Calculated properties

Formula, Space group, System, Method, Remark, Final-state energy for H2 dissociation onto adjacent sites (r2SCAN) [eV]
orthorhombic perovskite calcium zirconium trioxide(100) surface, -, -, DFT-r2SCAN, "on (100), nearest to O and Zr", -0.15
K2Au3Si4O8, P6/mmm, (0001) surface, DFT-r2SCAN, "on the K side of (0001), next to Au", 0.52
HgZn37MnPtTe40, Pm, (010) surface, DFT-r2SCAN, "on the second side of (010), next to Mn", 1.56
cubic Li1 Ru1 Sb1 Zn1(110) surface, "F-43m, #216", -, DFT-r2SCAN, "on (110), next to Ru", -0.71
tetragonal As6 Ge1 Re3(211) surface, "I4/mmm, #139", -, DFT-r2SCAN, "on (211), next to Re", -1.00
monoclinic Cu2 Se3 Zr1(20-1) surface, "C2/m, #12", -, DFT-r2SCAN, "on (20−1), nearest to Cu and Se", 1.00
CaTiN2, Pmmn, (001) surface, DFT-r2SCAN, "on (001), next to Ca and N", -0.29
orthorhombic Ba4 P2 S1(001) surface, "Pnma, #62", -, DFT-r2SCAN, "on (001), next to Ba and P", -0.25
tetragonal Cu5 Mg9 Ni4 Sb9(110) surface, "I-4m2, #119", -, DFT-r2SCAN, "on (110), next to Cu and Mg", -0.61
tetragonal Al2 Ge1 Ni2 Pt1(110) surface, "P4/mmm, #123", -, DFT-r2SCAN, "on (110), nearest to Ni and Pt", 0.07
Ba6Ta5O18, R-3m, (0001) surface, DFT-r2SCAN, "on (0001), next to O and Ta", 1.90
tetragonal Cs1 Ga1 Ta9 Te4(001) surface, "P4/mmm, #123", -, DFT-r2SCAN, "on (001), next to Cs and Ta", 1.55
cubic Al1 La3 O1(100) surface, "Pm-3m, #221", -, DFT-r2SCAN, "on the La2O side of (100), next to La", -1.19
monoclinic Ba2 La1 O6 Re1(112) surface, "C2/m, #12", -, DFT-r2SCAN, "on (112), nearest to La and O", -0.39